Calculated properties

1. Hf4Ir4Co2Ni2AlGa3 [Fmm2]: PBEsol mean nearest-neighbour (NN) distance of gallium for a coordination number of 8 2.674 Å